At the rev-vdW-DF2//r2SCAN+rVV10 level, the reaction Cl* + H* → HCl(g) (recombinative desorption) at two bonded surface atoms (In-Cl and P-H) on otherwise clean InP(111)A-2×2 (1.80 nm² cell) (remark: not checked against measurements) shows a ΔE to the non-interacting products (reaction energy) of 1.23 eV, a ΔE_rxn (adsorbed products, before desorption) of 0.92 eV and an E_des of the gaseous product of 0.32 eV.
According to binary-encounter-Bethe (BEB) theory on G0W0 levels//ωB97X-D3(BJ), gaseous LuCl (name: lutetium monochloride) (remark: not checked against measurements) has a σ_max (total electron-impact ionization) of 8.99 Å² and an electron energy at the peak of the ionisation cross section of 62 eV.
According to transition-state theory on HSE06-D3(BJ)//r2SCAN+rVV10 with a CCSD(T) cluster correction, the reaction N-H* + BF3 → N-BF2* + HF (first ligand exchange) on β-Si3N4(0001) with 6.0 NH2 and 6.0 NH per nm² (1.50 nm² cell) (remark: r2SCAN+rVV10 missed its lab check on barriers; a lower path may exist) has a log_10 r for barrier crossing from the gas phase (r in s⁻¹ per unoccupied site, p = 1 Torr, T = 300 °C) of -2.7, a log_10 r for barrier crossing from the gas phase (r in s⁻¹ per unoccupied site, p = 1 Torr, T = 400 °C) of -2.1, a log10 of the rate constant (s⁻¹) for reaction from the adsorbed state at 100 °C of -10.4, a log10 of the rate constant (s⁻¹) for reaction from the adsorbed state at 200 °C of -5.5, a log10 of the rate constant (s⁻¹) for reaction from the adsorbed state at 300 °C of -2.4 and a log10 of the rate constant (s⁻¹) for reaction from the adsorbed state at 400 °C of -0.1.
At the HISS level, a silicon vacancy close to the Si(001)/HfSiO4 interface (0.4 Å into the Si from interface 1, the upper (001) face of Si against HfSiO4, at a site bonded to 2 O + 2 Si) (remark: one site in one model; shallow levels aren't counted; includes a wider rearrangement of the stack) shows a defect charge stable across the Si bandgap of 0.00 e.